## MnFe5GeGa (Amm2), +1.5% uniaxial strain along [010]
LDA results
density of states within about 0.2 eV of the Fermi level: 1.067 states/eV per atom
spin polarisation near the Fermi level: -1.27 %
largest spin moment on one atom: 1.960 μB

## D022 VNi3
PBEsol+SOC results
density of states within about 0.2 eV of the Fermi level: 0.669 states/eV per atom

## BaIrCu2 (R-3m), on the lattice of BaNiCu2
v2-sregTM results
density of states within about 0.2 eV of the Fermi level: 0.573 states/eV per atom
mean Fermi velocity: 3.903 10⁵ m/s

## Sc6AlSn (P4/mmm), +3% shear strain between [001] and [100]
r2SCAN-L results
density of states within about 0.2 eV of the Fermi level: 1.770 states/eV per atom
energy relative to the unstrained cell: 3.314 meV/atom
shear stress: 1.558 GPa

## Ni3AlSn2 (P4/mmm), at 2.5 GPa
WC results
density of states within about 0.2 eV of the Fermi level: 0.339 states/eV per atom

## CoSn2 (cobalt distannide) (I4/mcm), -2.25% uniaxial strain along [001], other dimensions held
optB88-vdW results
density of states within about 0.2 eV of the Fermi level: 0.541 states/eV per atom
energy relative to the unstrained cell: 4.714 meV/atom
uniaxial stress, positive in tension: -3.966 GPa

## L12 titanium trialuminide (Pm-3m)
GGA-PBEsol results
density of states within about 0.2 eV of the Fermi level: 0.592 states/eV per atom
mean Fermi velocity: 5.194 10⁵ m/s

## Nb4Ga3 (P6/mmm), -0.5% uniaxial strain along [1-100]
SG4 results
density of states within about 0.2 eV of the Fermi level: 0.839 states/eV per atom
energy relative to the unstrained cell: 0.355 meV/atom
uniaxial stress, positive in tension: -1.054 GPa

## Ti4CrS4 (I4/m)
r²SCAN results
density of states within about 0.2 eV of the Fermi level: 0.442 states/eV per atom

## Ti3VCrN5 (R3m)
GGA-PBEsol results
density of states within about 0.2 eV of the Fermi level: 0.484 states/eV per atom
spin polarisation near the Fermi level: 1.98 %
largest spin moment on one atom: 1.901 μB

## Pt2PbGe2 (P63/mmc)
GGA-PBEsol results
density of states within about 0.2 eV of the Fermi level: 0.372 states/eV per atom
shear modulus (Hill average): 34.70 GPa
Young's modulus (Hill average): 94.97 GPa
elastic constant C11: 159.6 GPa
elastic constant C12: 110.4 GPa
elastic constant C13: 87.91 GPa

## Co4NiCu3 (R-3m), at 5 GPa
r²SCAN results
density of states within about 0.2 eV of the Fermi level: 0.791 states/eV per atom
spin polarisation near the Fermi level: -64.07 %
largest spin moment on one atom: 1.851 μB